Computed values

r²SCAN+rVV10 predicts that AgGaGeSe4 in I-4 has a K/μ of 2.21, a longitudinal speed of sound of 3.37 km/s, a transverse speed of sound of 1.79 km/s, a Debye sound velocity v_D of 2.00 km/s, a Debye temperature of 202 K and a minimal lattice thermal conductivity (k_min) of 0.45 W/m·K.

r²SCAN+U gives Ba2NiF6 in P-3m1 a K/μ of 2.15, a longitudinal speed of sound of 4.78 km/s, a transverse speed of sound of 2.56 km/s, a Debye sound velocity v_D of 2.86 km/s, a Debye temperature of 350 K and a minimal lattice thermal conductivity (k_min) of 0.93 W/m·K.

r2SCAN meta-GGA gives Ca2PtCu3Ga4 in P-4m2 (remark: metallic, and in good metals electrons carry most of the heat) a K/μ of 2.59, a longitudinal speed of sound of 4.30 km/s, a transverse speed of sound of 2.17 km/s, a Debye sound velocity v_D of 2.43 km/s, a Debye temperature of 278 K and a minimal lattice thermal conductivity (k_min) of 0.71 W/m·K.

r2SCAN meta-GGA gives Sc4CON2 in I4/mmm a K/μ of 1.25, a longitudinal speed of sound of 9.78 km/s, a transverse speed of sound of 6.08 km/s, a Debye sound velocity v_D of 6.70 km/s, a Debye temperature of 881 K and a minimal lattice thermal conductivity (k_min) of 2.4 W/m·K.

r2SCAN meta-GGA predicts that LaScAu2 in P4/mmm (remark: metallic, and in good metals electrons carry most of the heat) has a K/μ of 2.87, a longitudinal speed of sound of 3.53 km/s, a transverse speed of sound of 1.72 km/s, a Debye sound velocity v_D of 1.94 km/s, a Debye temperature of 204 K and a minimal lattice thermal conductivity (k_min) of 0.49 W/m·K.

r2SCAN meta-GGA gives Nb4MnRh5 in P4/mmm (remark: metallic, and in good metals electrons carry most of the heat) a K/μ of 2.72, a longitudinal speed of sound of 5.64 km/s, a transverse speed of sound of 2.80 km/s, a Debye sound velocity v_D of 3.14 km/s, a Debye temperature of 377 K and a minimal lattice thermal conductivity (k_min) of 1.0 W/m·K.

r2SCAN meta-GGA gives HfTaN in C2/m (remark: metallic, and in good metals electrons carry most of the heat) a K/μ of 1.73, a longitudinal speed of sound of 5.45 km/s, a transverse speed of sound of 3.11 km/s, a Debye sound velocity v_D of 3.46 km/s, a Debye temperature of 425 K and a minimal lattice thermal conductivity (k_min) of 1.1 W/m·K.

r2SCAN meta-GGA predicts that Nb5WMn4 in P4/mmm (remark: metallic, and in good metals electrons carry most of the heat) has a K/μ of 2.60, a longitudinal speed of sound of 5.99 km/s, a transverse speed of sound of 3.02 km/s, a Debye sound velocity v_D of 3.39 km/s, a Debye temperature of 411 K and a minimal lattice thermal conductivity (k_min) of 1.1 W/m·K.